Computed values

At the optB88-vdW//rev-vdW-DF2 level, surface-bound Al(CH3)ClF on aluminum-terminated Al3Ta(110) (remark: the same calculation in rev-vdW-DF2 missed its lab check) shows an adsorption energy (negative if bound) of -2.05 eV and a formation energy (against Al(s), CH4(g), HCl(g), HF(g) and H2(g)) of -4.12 eV.
According to r²SCAN+rVV10, the reaction P-O + HCl → P-Cl + H-O of one molecule with one P-O bond in phosphosilicate glass with one P to eight Si (modelled as Si32P4O74) (at one 1.58 Å bond picked for a low transition state, with the attacked P bonded to 4 O, and the leaving O to 1 P and 1 Si at an angle of 137° to the bond) (remark: the glass is a bond-switching model; other bonds change too; the highest of 2 saddles) has a zero-point correction to the transition-state energy (relative to the free gas and the empty glass) of 0.11 eV.
According to transition-state theory on ωB97M-V//r²SCAN+rVV10, the reaction imidazole → N2C3H3* + H* (by N-H scission, opening one of the surface's Si-N bonds) on amorphous Si3N4 with 4.3 NH2 and 4.3 NH per 100 Å² of surface (1.16 nm² periodic slab, gas held at 10 Pa) (remark: r2SCAN+rVV10 missed its lab check on sticking probabilities; its edge-sharing tetrahedra may be unusually reactive; one patch of a glass that a learned potential made; the product can fall back, so it assumes a further step that takes 1 s; the slab has a lower form) has a log10 of the net rate per site in s⁻¹, ignoring competing reactions (150 °C) of -4.5, a log10 of the net rate per site in s⁻¹, ignoring competing reactions (250 °C) of -6.1, a log10 of the net rate per site in s⁻¹, ignoring competing reactions (350 °C) of -7.2 and a log10 of the net rate per site in s⁻¹, ignoring competing reactions (450 °C) of -8.0.
At the DFT (r2SCAN) level, an In atom (neighbours O at 2.04, 2.07, 2.08, 2.19 and 2.27 Å; nearest metal Ga at 2.92 Å; 2.31 Å from the defect) at an O vacancy (charge +2; the missing O was bonded to 2 In and 1 Ga; nearest metals In at 2.3 Å, Ga at 2.9 Å, In at 3.0 Å, Ga at 3.7 Å and Ga at 3.8 Å) in a-InGaZnO4 (remark: such values missed their lab check, which had only other elements; a learned potential made the glass) shows a quadrupole coupling C_Q of ¹¹⁵In of -302 MHz and a field-gradient asymmetry η of 0.50.